{"formula": "a-HfO2 with OH coverage of 6.7 nm⁻²", "case": "surface Hf atom (bonded to 6 O, and to Cl of the adsorbate; 1.4 Å below the adsorbate-free surface's top heavy atom) beside reacted HCl (split into Cl (on Hf) and H (on O)), areal coverage of 0.84 per square nanometer", "xc": "r2SCAN ΔSCF on r2SCAN+rVV10 geometries", "remark": "its lab check passed, but had no case like this; one small patch, and a learned potential made the glass; its calibration, in a metal, may not carry over; other products may be lower; less sure for a transition metal in a compound", "core-level Hf 4f7/2 binding energy (from the vacuum level of the adsorbate-free surface, calibrated to one measured line) [eV]": 21.53}
{"formula": "dried a-SiO2 with strained, exposed Si atoms and 1.4 free OH groups per nm²", "case": "Hf atom (in C11H13Hf; bonded to 11 C, and to O of the surface) of reacted HfCp2Me2 (split into C11H13Hf (on O) and CH3 (on Si)), areal coverage of 0.69 per square nanometer", "xc": "r2SCAN ΔSCF on r2SCAN+rVV10 geometries", "remark": "its lab check passed, but had no case like this; one small patch, and a learned potential made the glass; the surface is metastable, as it has a lower form; its calibration, in a metal, may not carry over; other products may be lower; less sure for a transition metal in a compound", "core-level Hf 4f7/2 binding energy (from the vacuum level of the adsorbate-free surface, calibrated to one measured line) [eV]": 21.38}